{"formula": "Hg2(H4TeO6)(H6TeO6)·2H2O", "sg": "P-1", "case": "(10-1) surface, ending in half a plane of H over H, HO, O, HO2 (out of HO3), Hg and Te and, on the other side, ending in H over O (out of HO3), half a plane of H and H", "xc": "r²SCAN+rVV10", "tensile surface stress averaged over both faces and all in-plane directions [N/m]": -0.1}
{"formula": "Cu2SiO3", "sg": "Imm2", "case": "(141) surface, ending in 2 O over Cu and, on the other side, ending in O over Cu", "xc": "DFT (r2SCAN)", "tensile surface stress averaged over both faces and all in-plane directions [N/m]": 0.2}
{"formula": "Ta4CN3", "sg": "Pm-3m, #221", "case": "(111) slab, top layer half a layer of Ta, then CN3", "xc": "DFT (r2SCAN)", "tensile surface stress averaged over both faces and all in-plane directions [N/m]": 1.2}
{"formula": "Te (tellurium)", "sg": "C2/m, #12", "case": "(100) slab, top layer Te, then Te and Te and, on the other side, top layer Te, then Te", "xc": "r²SCAN+rVV10", "tensile surface stress averaged over both faces and all in-plane directions [N/m]": 0.5}
{"formula": "AlTa3N4", "sg": "Pm-3m, #221", "case": "(111) slab, top layer half a layer of N, then AlTa3", "xc": "DFT (r2SCAN)", "tensile surface stress averaged over both faces and all in-plane directions [N/m]": 2.8}